Formula; Space group; Method; Volume [Å³/atom]
Zr2Sn2FeCo; P4212; PBEsol; 17.3